CuCaAs [I4₁md, No. 109], (110)-oriented surface, slab thickness = 5.8 Å; PBEsol; surface energy σ: 0.87 J/m^2
Rb2HOBr [P21/m]; HSE06; volume per atom: 27.2 Å^3/atom
HfZrB4 [P6/mmm], (11-20) surface, 4.7 Å film; r²SCAN; average DOS within approximately ±0.2 eV of the Fermi level: 0.361 states/eV per atom
CuPd₂Fe [P4/mmm, No. 123], (110)-oriented surface, slab thickness = 3.8 Å; HSE06; magnetization M: 0.99 μ_B/atom
Al₂Ga₅As₅Sb₂ [Cm, No. 8]; MS-PBEl; calculated HOMO-LUMO energy gap ΔEHL: 0.000 eV
Ni₄PtHf [F4̄3m, No. 216], gold on the nickel site, substituted fraction x = 1/16; LDA; average DOS within approximately ±0.4 eV of the Fermi level: 1.102 states/eV per atom
Bi₃Sc₈AsTe₄ [R3̄m, No. 166]; LDA; average DOS within approximately ±0.4 eV of the Fermi level: 0.547 states/eV per atom
wurtz-stannite CdAg₂SiS₄, zinc on the cadmium site, substituted fraction x = 1/4; LDA (remark: doubtful: it includes the strain energy of another functional's geometry); energy of substitution: -0.37 eV
PbNiK₂N₆O₁₂ [Fm3̄, No. 202], phosphorus on the nitrogen site, substituted fraction x = 1/12; PBEsol+DMFT; largest long-lived d-shell local moment in the paramagnetic state: 1.713 μ_B; largest instantaneous d-shell moment m_inst: 1.812 μ_B
AlAgPdPt [P4mm, No. 99], neutral platinum on the aluminum site, supercell size: 32 atoms; r²SCAN; greatest distance moved by any host atom: 0.136 Å
Ga₆PAs₅ [Cm, No. 8], (010)-oriented surface, slab thickness = 6.0 Å; r²SCAN; E_vac − E_CBM: 4.78 eV
In₅CuS₄Se₄ [P4̄2m, No. 111], neutral selenium on the indium site (next to 4 Se), supercell size: 28 atoms; r²SCAN; mean radial displacement of the defect's first coordination shell (positive outward): 0.320 Å; greatest distance moved by any host atom: 0.552 Å
ZrTiSe2Te2, As substituting for Te (site 4 of 4) in a sheet, 1 in 12; PBEsol; average DOS within approximately ±0.4 eV of the Fermi level: 0.349 states/eV per atom
WMoO6 [Pm], sheet, 1 layer; LAK (remark: doubtful); E_vac − E_CBM: 7.58 eV
Ag2TeSe4 [Pbam], Ta substituting for Te, 1 in 4; HSE06 (remark: doubtful: it includes the strain energy of another functional's geometry); energy of substitution: -2.65 eV
Ti₂HfSiO₈ [Imm2, No. 44]; r²SCAN; electron band mass: 1.92 m_0